According to r2SCAN, Rb3PbZn2F9 (rubidium lead zinc fluoride) (P-3m1, trigonal) has a mean Bader charge (Rb) of 0.90 e, a mean Bader charge (Pb) of 1.58 e, a mean Bader charge (Zn) of 1.51 e and a mean Bader charge (F) of -0.81 e.

At the r2SCAN+rVV10 level, SrSnBr4 (strontium tin bromide) (P2/m, monoclinic) shows a mean Bader charge (Sr) of 1.58 e, a mean Bader charge (Sn) of 1.19 e and a mean Bader charge (Br) of -0.69 e.